DFT results

formula  case  theory  remark  result
[1-10](221) symmetrical tilt boundary in β-tin  -  r2SCAN  not checked against measurements; r2SCAN puts another bulk phase lower; the work of separation may be too high; the boundary is a wide layer  separation energy 0.80 J m-2
Σ9 (221)[1-10] symmetric tilt grain boundary in rock-salt TaC  -  r2SCAN  not checked against measurements  separation energy 4.95 J m-2
Σ9 (771)/(-5-57)[1-10] asymmetric tilt grain boundary in diamond-cubic Ge  -  PBEsol  not checked against measurements; a lower structure may exist; may not be converged  separation energy 1.83 J m-2
Σ = 9 (771)_1/(-5-57)_2 asymmetrical tilt boundary about [1-10] in f.c.c. aluminum  -  r2SCAN  not checked against measurements  separation energy 1.53 J m-2
(121) twin grain boundary in monoclinic HfO2  -  HSE06  not checked against measurements  separation energy 1.88 J m-2
Σ3 (22-1)/(001)[1-10] asymmetric tilt grain boundary in CsCl-type NiAl  -  RPBE  not checked against measurements  separation energy 3.13 J m-2
the hcp Ru(10-10) / 6.9 O atoms per nm² / hcp Ru(10-10) junction  listed from the bottom up, close-packed rows parallel  RPBE  the same calculation in r2SCAN missed its lab check; an idealized interface; the parted faces rebuild  lowest work of separation over all cuts 3.07 J m-2
Σ7 (321)[-111] symmetric tilt grain boundary in bcc Ta  -  r2SCAN  not checked against measurements  separation energy 4.46 J m-2
Σ37 (610)[001] symmetric tilt grain boundary in fcc Cu  -  RPBE  not checked against measurements  separation energy 1.95 J m-2
the Σ85 (13 1 0)[001] symmetric tilt grain boundary in bcc Mo  -  PBEsol  not checked against measurements; may depend on the cell's size  separation energy 5.99 J m-2
(112) twinning boundary in the β polymorph of Ga2O3  -  HSE06  not checked against measurements  separation energy 1.44 J m-2
hcp Os (11-21)[1-100] symmetric tilt grain boundary  -  r2SCAN  not checked against measurements  separation energy 7.20 J m-2
Σ13 (510)/[001] symmetric tilt boundary in a bcc tungsten bicrystal  -  r2SCAN  not checked against measurements  separation energy 5.96 J m-2
the Σ15 (5-12)[11-2] symmetric tilt grain boundary in fcc Ir  -  PBEsol  not checked against measurements  separation energy 4.90 J m-2
Σ7 (111) twist grain boundary in rock-salt MgO  -  PBEsol  not checked against measurements  separation energy 3.91 J m-2
the Σ29 (520)[001] symmetric tilt grain boundary in rock-salt TiN  -  PBEsol  not checked against measurements  separation energy 2.24 J m-2
CsCl-type RuAl Σ13 (431)[-111] symmetric tilt grain boundary  -  PBEsol  not checked against measurements  separation energy 3.93 J m-2
(214) TB in C11b MoSi2  -  PBEsol  not checked against measurements  separation energy 3.50 J m-2
the Σ83 (119)[1-10] symmetric tilt grain boundary in fcc Au  -  PBEsol  not checked against measurements; a lower structure may exist; the work of separation may be too high; may not be converged; may depend on the cell's size  separation energy 2.05 J m-2
Σ3 (22-1)/(001)[1-10] asymmetric tilt grain boundary in fluorite CoSi2  -  PBEsol  not checked against measurements; may include another fault beside the boundary; a lower structure may exist; may not be converged  separation energy 3.66 J m-2
the (10-13) twin boundary in WC-type MoP  -  RPBE  not checked against measurements  separation energy 2.86 J m-2
the Σ43 (761)[-111] symmetric tilt grain boundary in diamond-cubic Si  -  PBEsol  not checked against measurements; may depend on the cell's size  separation energy 2.67 J m-2
the (21-34) twin boundary in hcp Re  -  PBEsol  not checked against measurements  separation energy 6.13 J m-2
the Σ17 (410)[001] symmetric tilt grain boundary in fluorite NiSi2  -  RPBE  not checked against measurements; a lower structure may exist  separation energy 1.41 J m-2
Σ31 (51-60) twin boundary in WC-type TaN  -  RPBE  not checked against measurements; a lower structure may exist  separation energy 2.94 J m-2
hcp Ti (11-27)[1-100] symmetric tilt grain boundary  -  RPBE  not checked against measurements; a lower structure may exist; the work of separation may be too high; may not be converged; the cut leaves faces that lie above the crystal's plain ones; may depend on the cell's size; the boundary is a wide layer  separation energy 3.20 J m-2
Σ39 (752)[-111] symmetric tilt grain boundary in CsCl-type IrAl  -  PBEsol  not checked against measurements  separation energy 3.35 J m-2
the (314) twin boundary in C11b WSi2  -  PBEsol  not checked against measurements  separation energy 3.51 J m-2
Σ13 (320)[001] symmetric tilt grain boundary in rutile TiO2  -  HSE06  not checked against measurements; may depend on the cell's size  separation energy 0.36 J m-2
hcp Hf (20-23)[1-210] symmetric tilt grain boundary  -  r2SCAN  not checked against measurements  separation energy 3.27 J m-2
Σ37 (750)[001] symmetric tilt grain boundary in fcc Rh  -  RPBE  not checked against measurements  separation energy 3.14 J m-2
the (021) twin boundary in MnP-type NiSi  -  PBEsol  not checked against measurements  separation energy 3.40 J m-2